1. HfZrTiTe4Se2 (Cm): SevenNet-0 (machine-learned potential) (remark: doubtful: it includes the strain energy of another functional's geometry) energy of mixing from HfZrTiTe6 and HfZrTiSe6 in the Cm structure -7.715 meV/atom